DFT-PBEsol run on Ti4MnIr, film, in (110) orientation,, thickness of about 8 Å, with substitution of the outermost Ir by Co finished: density of states N(E) averaged over approximately EF ± 0.2 eV = 0.980 states/eV per atom
DFT-r2SCAN run on L12 FePd3, point defect As_Fe, substituted fraction x = 1/8 finished: lattice constant a = 3.869 Å, average distance from the dopant site to its 12 nearest neighbors = 2.761 Å, ΔV/V (per-atom volumes) = 0.629 %
DFT-r2SCAN run on Sn6Ge5Si5 (P3m1), Sb substituting for Ge (site 3 of 5), 1 in 15 finished: substitution energy = 0.6 eV
DD-RSH-CAM run on hexagonal BeLa3AlS7 (P63) finished: computed largest spacing between adjacent energy levels near the Fermi level = 3.318 eV, computed HOMO-LUMO gap = 3.318 eV
DFT-PBEsol run on Ti6GaSn2 (P31m) finished: density of states N(E) averaged over approximately EF ± 0.4 eV = 0.961 states/eV per atom
SevenNet-l3i5+D3(BJ) (machine-learned potential) run on Cd6Se5Te (Pm), Ga substituting for Cd (site 5 of 6), 1 in 12 finished: substitution energy = 0.1 eV
DFT-PBEsol run on tetragonal HfFe4Ge2(100) surface (P42/mnm), 3.5 Å thick finished: density of states N(E) averaged over approximately EF ± 0.2 eV = 0.744 states/eV per atom, spin polarization near EF = -2.36 %, largest on-site spin moment = 2.486 μ_B
DFT (LDA) run on triclinic Ge2Bi2Te5 (P1) finished: computed largest spacing between adjacent energy levels near the Fermi level = 0.253 eV, computed HOMO-LUMO gap = 0.253 eV
DFT-PBEsol run on CaNbB4, film, in (11-20) orientation,, thickness of about 8 Å, with substitution of the outermost Ca by Ba finished: density of states N(E) averaged over approximately EF ± 0.2 eV = 0.397 states/eV per atom
DFT-HSE06 run on TlNi3O6 (C2/m), (010) surface, 8.4 Å film finished: largest on-site spin moment = 0.876 μ_B
DFT (LDA) run on hexagonal ScZn2(11-20) surface (P6/mmm), 6.4 Å thick (remark: doubtful: it includes the strain energy of another functional's geometry) finished: surface formation energy = 1.8 J m-2
DFT-r2SCAN run on hexagonal tantalum diboride, point defect Ti_Ta, substituted fraction x = 1/8 finished: density of states N(E) averaged over approximately EF ± 0.4 eV = 0.292 states/eV per atom
DFT-PBEsol run on monoclinic SrCa3Y2O6 (Cm) finished: density of states N(E) averaged over approximately EF ± 0.4 eV = 0.191 states/eV per atom, enthalpy of mixing ΔH_mix from the P-3m1 end members Ca2YO3 and Sr2YO3 = 11.49 meV/atom
vdW-DF2 run on YAgSnTe3 (P21/m), (110) surface, 7.6 Å film finished: computed energy band gap = 1.0 eV
GAM run on orthorhombic Au2Al(110) surface (Cmc21), 9.6 Å thick (remark: doubtful: it includes the strain energy of another functional's geometry) finished: surface formation energy = 1.0 J m-2
PET-OMat-S (machine-learned potential) run on hexagonal CaIn2Bi2 (P63/mmc), point defect La_Ca, substituted fraction x = 1/6 finished: substitution energy = -0.3 eV
BEEF-vdW run on tetragonal Ca2CoPt3Si4 (P-4m2), neutral point defect v_Si (site 1 of 3), 30 atoms per supercell (remark: doubtful) finished: net spin magnetic moment per cell = 2.038 μ_B
r2SCAN+rVV10 run on trigonal Hf5VC2N4 (P3m1), neutral point defect Va_C (next to 3 Hf and 3 V), 48 atoms per supercell finished: net spin magnetic moment per cell = 0.088 μ_B, largest on-site spin moment = 1.446 μ_B
DFT-r2SCAN run on orthorhombic MnFeB2 (Pmc21) (remark: doubtful: it includes the strain energy of another functional's geometry) finished: enthalpy of mixing ΔH_mix from the Pnma end members MnB and FeB = -15.69 meV/atom
AM05 run on tetragonal PbSn4S5(100) surface (I4), 9.1 Å thick finished: ionization energy = 4.6 eV
DFT (LDA) run on Y3GaN (Pm-3m) finished: density of states N(E) averaged over approximately EF ± 0.4 eV = 0.391 states/eV per atom
SCAN run on trigonal SrPbTeO6 (P312), neutral point defect Sr_i, 27 atoms per supercell finished: computed largest spacing between adjacent energy levels near the Fermi level = 1.373 eV, computed HOMO-LUMO gap = 1.373 eV
DFT-HSE06 run on tetragonal germanium diselenide (GeSe2) (I-42d), neutral point defect v_Se, 30 atoms per supercell finished: computed largest spacing between adjacent energy levels near the Fermi level = 2.029 eV, computed HOMO-LUMO gap = 2.029 eV; vs experimental value: undoped GeSe2 (amorphous): optical gap 2.2 eV (optical absorption)
PET-OMAD-S (machine-learned potential) run on monoclinic Ta4WC2N3 (Cm), neutral point defect v_Ta (next to 4 C and 2 N), 30-atom cell, chemical potentials of the pure elements finished: defect formation energy = 5.0 eV